Within ωB97X-D3(BJ), gaseous WO2(NEt2)2⁺ (doublet, cation of: bis(diethylamido)dioxotungsten) is found to have a ∠O–W–O of 112 deg.